Computed values

At the HSE06 (relaxed in HSE06) level, two H at a single O vacancy site in amorphous In Ga Zn oxide with In, Ga and Zn in the atomic ratio 3:2:1 (remark: a learned potential made the glass; not checked against measurements; the RPA puts such levels lower in energy) shows a standard deviation of the (+2/0) charge transition level over sites of 0.18 eV and a standard deviation of the (+2/0) charge transition level over sites, after any downhill hop in each charge state of 0.24 eV.
At the r²SCAN level, O at an interstitial site (Oᵢ) in zinc-blende indium phosphide (F4̄3m, no. 216) (uncharged) (remark: rough, as an atom is too loosely held to be harmonic) shows a bond-stretching force constant k between O and its nearest P neighbor of 30.3 eV/Å², a bond-stretching force constant k between O and its nearest In neighbor of 10.2 eV/Å², a radial O–In force constant k_r (2nd closest neighbouring In atom) of 0.4 eV/Å², a radial O–P force constant k_r (2nd closest neighbouring P atom) of 1.2 eV/Å² and an O–P stretching force constant for the 3rd nearest P atom of 1.1 eV/Å².
According to PBEsol ΔSCF on r²SCAN+rVV10 geometries, an N atom (bonded to 3 H, and to Si of the surface) of intact adsorbed NH3 on bare Si(100), with buckled dimers (p(2×2)) (coverage 0.85 per nm²) (remark: not checked against measurements) has a XPS chemical shift of N 1s vs. N bonded to 3 H in NH₃(g) of 1.17 eV.
At the transition-state theory on rev-vdW-DF2//r²SCAN+rVV10 level, (cyclopentadienyl)tris(dimethylamido)hafnium adsorbed on a full inhibitor layer of acetylacetone (enol) (bound by Hacac + OH* → C5H7O2* + H2O; 3.3 per nm²), less one molecule per cell, on a-HfO₂ (6.7 OH/nm²) (in-plane cell area 1.19 nm², pressure of the gas 10 Pa) (remark: not checked against measurements; one patch of a glass that a learned potential made; with estimated vibrations) shows a log10 θ_eq of the intact molecule at 250 °C, neglecting reactions of -9.9.
According to r²SCAN-D4//ωB97X-D3(BJ), the gas-phase dissociation MgH(iPr) → MgH + iPr (remark: not checked against measurements) has a bond dissociation energy (BDE) at 0 K of 1.82 eV.
According to HSE06 on r²SCAN geometries, an In atom (neighbours O at 2.12, 2.12, 2.13, 2.16 and 2.30 Å; nearest metal Zn at 2.86 Å; 4.74 Å from the defect) at an O vacancy (charge +1; the missing O was bonded to 2 In and 2 Zn; nearest metals Zn at 1.8 Å, Zn at 2.3 Å, In at 2.4 Å, In at 2.6 Å and Zn at 2.8 Å) in amorphous indium zinc oxide with an atomic In:Zn ratio of 1:3 (remark: not checked against measurements; a learned potential made the glass; it may ionize in a larger cell; this method's Ga and In couplings were 30 to 70% too small in two measured radicals; the isotropic part lacks core polarization; this form is never the stable one in HSE06) has an a_iso(¹¹⁵In) of 178 MHz, a principal value of A(¹¹⁵In) with the smallest magnitude of 176 MHz, an intermediate-magnitude principal value of the ¹¹⁵In hyperfine tensor of 177 MHz and a strongest principal hyperfine coupling to the indium-115 nucleus of 182 MHz.
According to r²SCAN+rVV10, the reaction O-H* + MoO2Cl2 → O-MoO2Cl* + HCl at a full inhibitor layer of pivalic acid (bound by tBuCOOH + OH* → C5H9O2* + H2O; 2.8 per nm²) on a-SiO₂ (4.1 OH/nm²) (supercell area of 1.45 nm²) (remark: one patch of a glass that a learned potential made; the slab has a lower form) has a reacting H-Cl distance at the transition state of 1.46 Å, a reacting Mo-O distance at the transition state of 2.06 Å, a reacting O-H distance at the transition state of 1.33 Å and a reacting Mo-Cl distance at the transition state of 2.74 Å.
According to HISS, oxygen interstitial (O_i) in a-InGaZnO₄ quenched at a rate of 270 K/ps (at a site where it rests at charge 0 as a peroxide ion, with O bonded to In at 2.17 Å, In at 2.23 Å, In at 2.24 Å, and O bonded to Ga at 1.90 Å, In at 2.25 Å, Fermi level at the conduction band minimum, against ½O2) (remark: a learned potential made the glass; not checked against measurements, and a related check on crystals missed; a single hole may be bound too weakly; one site in one model; a lower form of another sort isn't counted) has a formation energy of the defect in the -1 charge state of -0.29 eV.
According to r²SCAN-D4//PBE0-D3(BJ), the gas-phase reaction InMe3 + H2O → InMe2(OH) + CH4 (remark: not checked against measurements) has a 298 K reaction enthalpy of -78.8 kJ/mol.
According to LAK ΔSCF on r²SCAN geometries, an In atom (with a share of the trapped electrons; neighbours O at 2.12, 2.16, 2.20 and 2.24 Å; nearest metal In at 2.87 Å; 2.98 Å from the defect) at interstitial H (charge -1; as a hydroxyl; nearest metals In at 2.7 Å, In at 2.7 Å, Ga at 2.9 Å, In at 3.0 Å and In at 3.0 Å) in amorphous indium gallium oxide with an atomic In:Ga ratio of 1:1 (remark: not checked against measurements; a learned potential made the glass; metals trap two of the electrons, and in HSE06 such forms are almost never as stable as charge +1; without the cell's charged background, about 0.2 eV higher per unit of positive charge) has an In 3d XPS binding energy shift vs. the mean over In atoms in the defect-free film of -0.55 eV.
According to ωB97M-V/SMD//B3LYP-D4 with no outer waters, the aqueous half-reaction [MnO4]⁻ + H⁺ + e⁻ ⇌ [MnO3(OH)]⁻ (remark: this method missed its lab check; the method's mean absolute error on like measurements is 0.49 V) has a standard reduction potential E° versus the standard hydrogen electrode of 1.69 V.
According to one-shot HSE06 on r²SCAN+rVV10 orbitals and geometries, a free-standing (1̄01) slab of monoclinic (P21/c) ZrO₂ with 8 cation layers (1 O adsorbed as peroxide per 35 Å² cell on each surface) (remark: not checked against measurements; the k-mesh can miss a band edge) has a bulk-based electron affinity of the surface with the higher vacuum level of 3.61 eV and a bulk-based EA of the surface with the lower E_vac of 2.48 eV.